Within revPBE, spinel ZnCr2O4 (no spin) (remark: doubtful: it includes the strain energy of another functional's geometry) is found to have a total energy with respect to the ferromagnetically initialized calculation of 1615 meV per Cr atom.
spinel CdCr2S4 (space group #227) (spins alternating (001) planes) was studied in PBEsol+U (remark: doubtful: it includes the strain energy of another functional's geometry), where its total energy with respect to the ferromagnetically initialized calculation equals 57.70 meV per Cr atom.
Within DFT (PBEsol), Br1 Cr1 S1 (space group #59) (spins alternating (010) planes) (remark: doubtful: it includes the strain energy of another functional's geometry) is found to have a total energy with respect to the ferromagnetically initialized calculation of 62.05 meV per Cr atom.
Within PBE+U, the indium chromium oxide InCrO3 (space group #33) (spins alternating (010) planes) (remark: doubtful: it includes the strain energy of another functional's geometry) is found to have a total energy with respect to the ferromagnetically initialized calculation of 12.09 meV per Cr atom.
Within WC, CuAl2-type CrSb2 (spins alternating (110) planes) (remark: doubtful: it includes the strain energy of another functional's geometry) is found to have a total energy with respect to the ferromagnetically initialized calculation of 12.66 meV per Cr atom.
NiAs-type CrSb (spins alternating (10-10) planes) was studied in SCAN (remark: doubtful: it includes the strain energy of another functional's geometry), where its total energy with respect to the ferromagnetically initialized calculation equals 38.28 meV per Cr atom.
Within DFT (PBE), the chromium tantalum oxide CrTaO4 (space group #109) (spins alternating (001) planes) (remark: doubtful: it includes the strain energy of another functional's geometry) is found to have a total energy with respect to the ferromagnetically initialized calculation of 17.92 meV per Cr atom.
Within r2SCAN meta-GGA, the chromium silicide CrSi (space group #194) (spins alternating (0001) planes) (remark: doubtful: it includes the strain energy of another functional's geometry) is found to have a total energy with respect to the ferromagnetically initialized calculation of 17.00 meV per Cr atom.
Within PW91, the chromium niobium nitride CrNbN2 (space group #187) (no spin) (remark: doubtful: it includes the strain energy of another functional's geometry) is found to have a total energy with respect to the ferromagnetically initialized calculation of 20.00 meV per Cr atom.